With r²SCAN, we obtain for RbLuBeF₆ in No. 11 a Be–F nearest-neighbor distance of 1.53 Å, a Lu–F nearest-neighbor distance of 2.21 Å and a Rb–F nearest-neighbor distance of 2.81 Å.
With r²SCAN, we obtain for Na₂PmSmS₄ in No. 10 an electron effective mass m* of 0.56 m_0.